Task: estimate the GGA-PBEsol result for NaAgI₆ (P1̄).
Answer: K0 9 GPa

Task: estimate the r²SCAN result for Rb2VCl2Br4 (I4/mmm) (spins up-up-down).
Answer: total magnetic moment per atom 0.04 μ_B/atom

Task: estimate the r²SCAN result for CdSr₂MnO₅ (Immm) (remark: not the ground state).
Answer: total magnetic moment per atom 0.33 μ_B/atom

Task: estimate the GGA-PBEsol result for Ta₂Ir₃Co₃ (Pm) (keeping the Mo₂Ir₃Co₃ lattice).
Answer: electronic density of states near the Fermi level (within about 0.2 eV) 0.648 states/eV per atom